Calculated properties

Experiment gives GaSe (phase not stated) a smallest direct gap of 2.02 eV (single crystal, 298 K). Calculations on gamma′-GaSe (R3̄m) with HSE12s yield a calculated smallest direct gap of 1.810 eV.
With hybrid DFT (HSE06), we obtain for a (101) slab of RuCo₄Al₅ (~11 Å thick ({510} of the parent cubic lattice), outermost Al replaced by Ge) (remark: doubtful) a work function of 4.53 eV.